Calculations on interstitial gallium (Ga_i) in Y3Al5O12 garnet with the study of a defect in DD-RSH-CAM (with r2SCAN's lattice and size correction) yield a defect's deepest level by DD-RSH-CAM, from the nearer band edge of 2.55 eV. With a hydrogen-like model (on r2SCAN+rVV10's band mass), we obtain for interstitial hydrogen (H_i) in ordered CdSnAs0.5P1.5 (C2) (remark: a hydrogen-like estimate) a defect's deepest level by DD-RSH-CAM, from the nearer band edge of 0.01 eV and an interstitial hydrogen's donor level below the conduction-band bottom, by DD-RSH-CAM of 0.01 eV. With the study of a defect in DD-RSH-CAM (with r2SCAN's lattice and size correction), we obtain for interstitial Cu in β-Ga2O3 (C2/m) a defect's deepest level by DD-RSH-CAM, from the nearer band edge of 2.37 eV. With the study of a defect in DD-RSH-CAM (with r2SCAN's lattice and size correction), we obtain for interstitial Al in ZnInGaO4 (R3m) a defect's deepest level by DD-RSH-CAM, from the nearer band edge of 0.38 eV. Calculations on interstitial H in HgMoO4 (C2/c) with the study of a defect in DD-RSH-CAM (on r2SCAN's structures) yield a defect's deepest level by DD-RSH-CAM, from the nearer band edge of 1.57 eV and an interstitial hydrogen's donor level below the conduction-band bottom, by DD-RSH-CAM of 1.57 eV. With the study of a defect in DD-RSH-CAM (with r2SCAN's lattice and size correction), we obtain for interstitial Ni in Zn4Se3S (P-43m) a defect's deepest level by DD-RSH-CAM, from the nearer band edge of 1.44 eV. Calculations on interstitial nickel (Ni_i) in wurtzite cadmium(II) sulfide (P63mc) with the study of a defect in DD-RSH-CAM (with r2SCAN+rVV10's lattice and size correction) yield a defect's deepest level by DD-RSH-CAM, from the nearer band edge of 0.83 eV. Calculations on interstitial Al in BiIn3S4 (Cc) with the study of a defect in DD-RSH-CAM (in r2SCAN+rVV10's lattice) yield a defect's deepest level by DD-RSH-CAM, from the nearer band edge of 0.17 eV. With the study of a defect in DD-RSH-CAM (with r2SCAN+rVV10's lattice and size correction), we obtain for Ca vacancy in CaSn2P2 (P63/mmc) a defect's deepest level by DD-RSH-CAM, from the nearer band edge of 0.17 eV. With the study of a defect in DD-RSH-CAM (with r2SCAN+rVV10's lattice and size correction), we obtain for interstitial gold (Au_i) in BiIn2Se4I (Pnma) a defect's deepest level by DD-RSH-CAM, from the nearer band edge of 0.46 eV. Calculations on the indium self-interstitial (In_i) in luzonite-type In0.25Ga0.75As with the study of a defect in DD-RSH-CAM (with r2SCAN+rVV10's lattice and size correction) yield a defect's deepest level by DD-RSH-CAM, from the nearer band edge of 0.44 eV. With the study of a defect in DD-RSH-CAM (with r2SCAN's lattice and size correction), we obtain for the cadmium self-interstitial (Cd_i) in CdGa4As4Se (R3m) a defect's deepest level by DD-RSH-CAM, from the nearer band edge of 0.16 eV.